Computed values

## methylated amorphous SiO2 with 2.8 Si-CH3/nm² and 1.4 OH/nm² (model of SiOCH), reaction [C8H18O3P]* + Ru(tmm)(CO)3 → [C8H18O3P]Ru(tmm)(CO)2* + CO (Ru(tmm)(CO)3 = tricarbonyl(trimethylenemethane)ruthenium) at a full inhibitor layer of octylphosphonic acid (bound by OctPO3H2 + OH* → PC8H18O3* + H2O; 0.7 per nm²), 1.45 nm² periodic slab, gas held at 10 Pa
transition-state theory on rev-vdW-DF2//r2SCAN+rVV10 results
remark: not checked against measurements; an unconfirmed saddle; one patch of a glass that a learned potential made; the slab may have a lower form; with estimated vibrations
Arrhenius activation energy of the reaction from the adsorbed state (250 °C): 1.92 eV
log10 of the rate constant of the reaction from the adsorbed state in s⁻¹ (250 °C): -5.4
log10 of the reverse rate constant in s⁻¹ (250 °C): 9.5
log10 of the reaction probability per collision (250 °C): -18.6